DFT results

DFT-PBE predicts that the (010) surface of Ru2PAs (Pmc21) (13.0 Å film) has a surface energy of 1.86 J/m².

PET-OMat-S (machine-learned potential) gives KFeSe2(001) (C2/c) (10.4 Å thick layer) (remark: not the ground state) a surface energy of 0.37 J/m².

DFT-PBE gives the (11-20) surface of BaMg2P2 (P-3m1) (11.0 Å film) a surface energy of 0.73 J/m².

PBE+D3(BJ) gives phosphorus replacing selenium (P(Se)) (next to 1 Nb and 2 Ti) in TiNbSe2Te2 (Pm) (substitution level 1/8) a lattice constant a of 6.159 Å, a lattice constant b of 3.554 Å, a lattice constant c of 6.266 Å, a mean distance from the doped site to its 3 nearest neighbours of 2.421 Å and a change in volume per atom of -0.906 %.

SevenNet-l3i5 (machine-learned potential) gives the neutral nitrogen self-interstitial (N(i)) in ordered W0.5Mo0.5N (Imm2) (32-atom supercell, referenced to the pure elements) a formation energy of 1.73 eV.

DFT (LDA) gives Ta2NbGe6(001) (C222) (20.4 Å thick layer) (remark: doubtful: it includes the strain energy of another functional's geometry) a surface energy of 2.17 J/m².

DFT-PBE predicts that niobium replacing molybdenum (Nb(Mo)) in ordered W0.5Mo0.5S2 (P-6m2) (substitution level 1/4) (remark: doubtful: it includes the strain energy of another functional's geometry) has a substitution energy of -0.52 eV.

MACE-MPA-0 (machine-learned potential) gives PbSiO4 (Pmn21) a volume of 11.1 Å³ per atom.

PBE+D3(BJ) gives Cd2ZnTe3(100) (I-4m2) (6.8 Å thick layer) a computed smallest direct gap of 1.672 eV.

revPBE+D3(BJ) predicts that chalcopyrite magnesium silicon arsenide(110) (10.5 Å thick layer) has an electron affinity of 3.96 eV.

DFT-HSE06 predicts that a two-dimensional structure of ZrSSe (P-3m1) (1 ML) (remark: doubtful) has an electron affinity of 4.98 eV.

DFT-PBE predicts that ordered Hf0.5Ti0.5O2 (C2/m) has a volume of 13.4 Å³ per atom.

PET-OMAD-S+D3(BJ) (machine-learned potential) gives the (110) surface of NaLiCl2 (P4/mmm) (8.1 Å film) a surface energy of 0.33 J/m².

DFT-PBEsol predicts that the (110) surface of YPaO4 (I41/amd) (5.7 Å film) has an ionization energy of 4.64 eV.

SevenNet-l3i5 (machine-learned potential) predicts that a neutral Te vacancy (next to 3 As) in Ge2As2Te5 (P-3m1) (36-atom cell, from the pure elements) (remark: doubtful: it includes the strain energy of another functional's geometry) has a formation energy of 1.07 eV.

DFT-PBE gives L12 Ni3Ga(111) (6.1 Å thick layer) a density of states within about 0.2 eV of the Fermi level of 0.997 states/eV per atom, a spin polarisation near the Fermi level of -53.31 % and a largest spin moment on one atom of 0.353 μB.